When the reaction C3H9Si* + H2 → C3H10Si + H* at a full inhibitor layer of (dimethylamino)trimethylsilane (bound by SiMe3(NMe2) + H* → SiC3H9* + C2H7N; 2.8 per nm²) on amorphous SiO2 with 4.1 OH per nm² (1.45 nm² cell) is calculated with optB88-vdW//r2SCAN+rVV10 (remark: r2SCAN+rVV10 missed its lab check on layers' densities and losses; one patch of a glass that a learned potential made; the slab has a lower form), the barrier height measured from the adsorbed state is 2.49 eV, the energy of the transition state with respect to the separated reactants is 2.44 eV, the E(adsorbed products) − E(separated reactants) is 0.81 eV, the reaction energy to the fully separated products, referenced to the separated reactants is 1.40 eV and the product desorption energy is 0.58 eV.
We ran rev-vdW-DF2//r2SCAN+rVV10 on the etch step (*Si)3SiCl + Cl(g) → (*Si)2SiCl2 + *Si• (Cl• breaking the Si-Si back bond) on Si(111) terminated with one Cl per outermost Si atom (surface unit cell of 1.15 nm²) (remark: r2SCAN+rVV10 missed its lab check on barriers; its electronic state is in doubt; semilocal DFT tends to lower or remove radicals' barriers; the etchant has already bound at the start; the saddle may be that of another motion) and found that its E_TS − E_IS is 0.13 eV and its effective barrier, defined as the largest rise from any state to a later state is 0.18 eV.